Cs3KIn6 [I-4m2, #119] was studied in DFT-PBEsol, where its Debye temperature (elastic) equals 146.1 K.

Within DFT-PBEsol, LaZnGe [I-4m2, #119] is found to have a Debye temperature (elastic) of 331.4 K.

Ca6CuPdGa6Sn4 [P-62m] was studied in PET-MAD-S 1.6 (machine-learned potential), where its Debye temperature (elastic) equals 273.2 K.

Ag3Cd2BiO6 [C2/m, #12] was studied in DFT-PBEsol, where its Debye temperature (elastic) equals 227.3 K.